Simulation summary

crystal  symmetry  theory  remark  formation energy per atom [eV/atom]
LaPt2Si2  P4/nmm, tetragonal  PET-OMat-S (machine-learned potential)  -  -1.12
ScV4N5  P4/mmm, tetragonal  MACE-MPA-0 (machine-learned potential)  -  -0.63
BiSb3Se4Te2  Pm  SCAN  doubtful: it includes the strain energy of another functional's geometry  -0.18
TiMoN2  P-6m2, hexagonal  PET-MAD-S 1.6 (machine-learned potential)  -  -1.15
Li2PtGa  F-43m, cubic  GGA-PBE  doubtful: it includes the strain energy of another functional's geometry  -0.65
Ti2MoAl  Fm-3m, cubic  PET-OMAD-S (machine-learned potential)  -  -0.30
ScGeSbTe4  R3m, rhombohedral  rev-vdW-DF2  -  -0.32
CaPbS2  R-3m, rhombohedral  DFT-LDA  doubtful: it includes the strain energy of another functional's geometry  -1.47